Computed values

TlMgMnBr5 (C2/c) | r2SCAN+U+rVV10 | net spin moment: 0.00 Bohr magnetons per atom
CsH2I (Pmmn) | r2SCAN+rVV10 shifted to the HSE06 gap | n∞: 1.70 | electronic part of the relative permittivity (εel): 2.88 | index of refraction at 589 nm: 1.73 | birefringence in the long-wavelength limit: 0.048 | birefringence at a wavelength of 589 nm: 0.053 | Abbe no.: 29